Calculated properties

| crystal | system | theory | remark | result |
|---|---|---|---|---|
| α-cristobalite SiO₂(101) with a single-silanol density of 4.9 nm⁻² | band of the Si-O stretch of O bonded to Hf and Si (mixed with the Hf-O stretch of O bonded to Hf and Si; one mode per cell) at the reacting site before the step O-HfCl3* + H2 → O-HfHCl2* + HCl (earlier: HfCl4 binds at O-H and loses Cl as HCl), 1.6 nm² cell | r2SCAN+rVV10 | - | mean length of the stretching bonds 1.620 Å; Cartesian force constant between the bond's two atoms (along the bond) 23.5 eV/Å²; share of the named motion in the band 55 % |
| hydroxylated monoclinic HfO₂(-111) with terminal and bridging OH densities of 2.3 and 2.3 nm⁻² respectively | band of the Hf-O stretch of OH bonded to Hf (one mode per cell) at the reacting site before the step O-H* + TaCl5 → O-TaCl4* + HCl, 1.3 nm² cell | rev-vdW-DF2 | - | mean length of the stretching bonds 2.050 Å |
| Ru(0001), with a quarter layer of O in hcp hollows (2×2) | band of the C-C stretch of CH bonded to two C and Pt (mixed with the bend of CH bonded to two C and Pt; the 2nd highest in wavenumber of 3 such; 2 modes per cell) at the reacting site after the step Pt(MeCp)Me3 → Pt(MeCp)Me2* + Me*, 1.0 nm² cell | r2SCAN+rVV10 | the product may have lower forms | mean length of the stretching bonds 1.424 Å; Cartesian force constant between the bond's two atoms (along the bond) 27.2 eV/Å²; share of the named motion in the band 75 % |